First-principles data

| formula | space group | method | result |
|---|---|---|---|
| ZrGeMoO6 | P42nm | r2SCAN+U | E(VB) − E(VB−1) in the spin channel of the valence-band maximum 0.00 eV |
| YTe | P-6m2 | r2SCAN+rVV10 | Fermi-level density of states g(E_F) in the presence of SOC 0.29 per eV per atom |
| Sc2CuAl3 | P63/mmc | r2SCAN | width of the hyperbolic frequency range 0.00 eV; mean imaginary part of the interband dielectric function from 800 to 2500 nm 36 |
| CrVAsO6 | P42nm | r2SCAN+U | shear modulus 138 GPa; elastic modulus (E) 348 GPa; lateral contraction ratio ν 0.27; calculated density 5.28 g/cm3; bulk modulus under hydrostatic loading 248 GPa; elastic anisotropy (universal index) 1.0 |
| LiAgZrSe3 | P21/m | r2SCAN shifted to the HSE06 gap | 589 nm refractive index for polarization 33° off the c-axis 3.11; RI at 589 nm (vibration direction 45° from a) 3.35; refractive index n along [010] at λ = 589 nm 3.94 |
| SrBiRuO6 | P-31c | r2SCAN | average volume of strontium atoms by Bader partitioning 17.9 Å^3; average volume of bismuth atoms by Bader partitioning 13.4 Å^3; average volume of ruthenium atoms by Bader partitioning 9.8 Å^3; average volume of oxygen atoms by Bader partitioning 15.5 Å^3 |
| K2Li2HfSe4 | C2/m | r2SCAN shifted to the HSE06 gap | refractive index n_c at 589 nm 2.46; n(589 nm) for E ⊥ bc 2.56; refractive index n along [010] at λ = 589 nm 2.95 |
| Tl3La3US8 | R-3m | r2SCAN+rVV10 | distance to the convex hull 65 meV per atom; cohesion energy 5.08 eV per atom; calculated density 5.58 g/cm3; ΔE_f with SOC -1.694 eV per atom |
| Al2WO6 | P42/mnm | r2SCAN shifted to the HSE06 gap | static index of refraction (electronic only) 2.13; ion-clamped dielectric constant 4.52; refractive index n (λ = 589 nm) 2.19; optical anisotropy Δn in the long-wavelength limit 0.122; birefringence at 589 nm 0.130; Abbe number (ν_d) 22 |
| K2TlPuF6 | P21/c | r2SCAN+U | ΔE_f -3.20 eV per atom |
| SrMnB2O5 | Pbca | r2SCAN+U | average volume per atom 11.4 Å3/atom |
| Ca2Au | Pnma | r2SCAN | CIE 1976 lightness 87; redness (a*) -2; CIE b* 2; chroma C* 3 |
| magnesium orthotellurate | R-3 | r2SCAN | average Bader charge of Mg 1.77 e; average Bader charge of Te 3.46 e; average Bader charge of O -1.46 e |
| Y2IrGa | P21/m | r2SCAN | average Bader charge of Y 1.61 e; average Bader charge of Ir -2.30 e; average Bader charge of Ga -0.92 e |
| ZnNi2AsO6 | P1 | r2SCAN+U | shortest As–O bond length 1.78 Å; shortest Ni–O bond length 1.89 Å; shortest Zn–O bond length 1.95 Å |
| RhAgZn2 | P4/mmm | r2SCAN | unscreened intraband plasma energy 6.60 eV; smallest principal Drude plasma energy ħω_p 6.12 eV; Q_LSP (−ε′/ε″) at 633 nm 0.27; solar absorptance at zero transmittance 36 %; daylight transmittance of a 10 nm film 29 %; width of the hyperbolic frequency range 0.00 eV |
| BaPd2SnBi | P21/m | r2SCAN+rVV10 | Fermi-level density of states g(E_F) in the presence of SOC 0.39 per eV per atom |
| Ca6CuZn | I4/mmm | r2SCAN | principal EFG component V_zz at the Cu site 0.64 ×10²¹ V/m²; electric field gradient asymmetry η at the copper nucleus 0.00; size of the Cu NMR quadrupolar coupling C_Q 3.43 MHz; highest-frequency Cu NQR line 1.71 MHz; principal EFG component V_zz at the Zn site -0.18 ×10²¹ V/m²; electric field gradient asymmetry η at the zinc nucleus 0.00 |
| ZrRhAu2 | P4/nmm | r2SCAN | average volume of zirconium atoms by Bader partitioning 12.7 Å^3; average volume of rhodium atoms by Bader partitioning 17.1 Å^3; average volume of gold atoms by Bader partitioning 19.6 Å^3 |
| Ac2UNpN6 | Fm-3m | r2SCAN | distance to the convex hull 43 meV per atom; cohesion energy 6.12 eV per atom; calculated density 10.66 g/cm3; ΔE_f with SOC -1.598 eV per atom |
| TaAu5 | C2/m | r2SCAN | CIE 1976 lightness 79; redness (a*) 1; CIE b* 7; chroma C* 8 |
| Sr2IrTaO6 | Fm-3m | r2SCAN | principal EFG component V_zz at the Sr site 0.00 ×10²¹ V/m²; principal EFG component V_zz at the Ir site 0.00 ×10²¹ V/m²; principal EFG component V_zz at the Ta site 0.00 ×10²¹ V/m²; principal EFG component V_zz at the O site 7.26 ×10²¹ V/m²; electric field gradient asymmetry η at the oxygen nucleus 0.00; size of the O NMR quadrupolar coupling C_Q 4.49 MHz |
| Ba4Ag4Si2Te9 | Pbam | r2SCAN | r2SCAN-calculated gap in the absence of spin-orbit effects 0.63 eV |
| RhSbSe | Pmn21 | r2SCAN | imaginary dielectric function ε_2 (interband only) at 3 eV 21; imaginary dielectric function ε_2 (interband only) at 5 eV 11 |